formula & case & theory & remark & result \\
\hline
hydroxylated (001) surface of anatase TiO$_{2}$ with 4.7 terminal OH groups per nm² & surface Ti atom (bonded to 5 O, and to O of the adsorbate; 1.5 Å below the adsorbate-free surface's top heavy atom) beside adsorbed atomic O, coverage 0.78 × 10¹⁴ cm⁻² & PBEsol ΔSCF on r2SCAN+rVV10 geometries & the real surface's full reconstruction is left out; a bond of the surface opens; less sure for a transition metal in a compound & Ti 2p3/2 binding energy shift relative to the substrate peak -0.31 eV \\
clean TiN(100) & surface Ti atom (bonded to 5 N, and to O and Al of the adsorbate; 0.1 Å below the adsorbate-free surface's top heavy atom) beside the adsorbed product of the step AlMe2(OiPr) → AlMe(OiPr)* + Me*, coverage 0.86 × 10¹⁴ cm⁻² & RPBE ΔSCF on r2SCAN+rVV10 geometries & its lab check passed, but had no case like this; the program warned about the relaxation's electronic state; the product may have lower forms & Ti 2p3/2 binding energy shift relative to the substrate peak -0.24 eV \\
bare (001) surface of C54-TiSi$_{2}$ & surface Ti atom (bonded to H and 7 Si, and to Si of the adsorbate; level with the adsorbate-free surface's top heavy atom) beside intact adsorbed SiH2(NHtBu)2, coverage 0.64 × 10¹⁴ cm⁻² & PBEsol ΔSCF on r2SCAN+rVV10 geometries & its lab check passed, but had no case like this; the thin slab distorts; the surface is metastable, as it has a lower form; at best metastable, as a reacted form is lower & Ti 2p3/2 binding energy shift relative to the substrate peak 0.45 eV \\
clean Co(0001) & Ti atom (in Cl3Ti; bonded to 3 Cl, and to 2 Co of the surface) of the adsorbed product of the step TiCl4 → TiCl3* + Cl*, coverage 1.19 × 10¹⁴ cm⁻² & r2SCAN ΔSCF on r2SCAN+rVV10 geometries & not checked against measurements; the product may have lower forms; about the mean of a spin-split line; less sure for a transition metal in a compound & E$_{B}$(Ti 2p3/2) + Φ(adsorbate-free surface) − E$_{B}$(Ti 2p3/2 of Ti bonded to 4 Cl in gas-phase TiCl$_{4}$) -5.51 eV; titanium 2p3/2 chemical shift (initial-state part, relative to titanium bonded to 4 Cl in TiCl$_{4}$ vapour, after adding the work function of the surface without adsorbates) -1.41 eV; final-state (FS) term of the Ti 2p3/2 CLS (ref. Ti bound to 4 Cl in TiCl$_{4}$ gas, adsorbate-free surface WF added) -4.10 eV \\
α-cristobalite SiO$_{2}$ (101) with a trimethylsiloxy grafting density of 2.4 nm⁻² and a surface OH density of 2.4 nm⁻² & Ti atom (bonded to 4 F, and to O of the surface) of intact adsorbed TiF4, coverage 0.61 × 10¹⁴ cm⁻² & r2SCAN ΔSCF on r2SCAN+rVV10 geometries & not checked against measurements; one of several forms of this termination; less sure, as electrons probably drifted into a level that the hole pulls down; less sure for a transition metal in a compound & XPS chemical shift of Ti 2p3/2 vs. Ti bonded to 4 F in TiF$_{4}$(g) -2.73 eV; Ti 2p3/2 BE shift due to final-state effects, referenced to Ti with 4 bonded F neighbors in TiF$_{4}$ vapor -2.07 eV \\
bare (0001) β-Si$_{3}$N$_{4}$ & Ti atom (in C6H18N3Ti; bonded to 3 N, and to 3 N of the surface) of reacted Ti(NMe2)4 (split into C6H18N3Ti (on N and Si) and C2H6N (on Si)), coverage 0.67 × 10¹⁴ cm⁻² & PBEsol ΔSCF on r2SCAN+rVV10 geometries & not checked against measurements; the surface is metastable, as it has a lower form; other products may be lower; less sure, as electrons probably drifted into a level that the hole pulls down; less sure for a transition metal in a compound & core-level Ti 2p3/2 binding-energy shift (relative to Ti bonded to 4 N in gaseous Ti(NMe2)4) 1.65 eV \\
clean Al(111) & Ti atom (in Cl3Ti; bonded to 3 Cl, and to 4 Al of the surface) of the adsorbed product of the step TiCl4 → TiCl3* + Cl*, coverage 0.91 × 10¹⁴ cm⁻² & PBEsol ΔSCF on r2SCAN+rVV10 geometries & not checked against measurements; the product may have lower forms; less sure for a transition metal in a compound & E$_{B}$(Ti 2p3/2) + Φ(adsorbate-free surface) − E$_{B}$(Ti 2p3/2 of Ti bonded to 4 Cl in gas-phase TiCl$_{4}$) -6.17 eV \\
clean Cu(111) & Ti atom (bonded to 4 N, and to Cu of the surface) of intact adsorbed Ti(NMe2)4, coverage 0.67 × 10¹⁴ cm⁻² & RPBE ΔSCF on r2SCAN+rVV10 geometries & not checked against measurements; less sure for a transition metal in a compound & core-level Ti 2p3/2 binding-energy shift (relative to Ti bonded to 4 N in gaseous Ti(NMe2)4, after adding the adsorbate-free surface's work function) -0.36 eV \\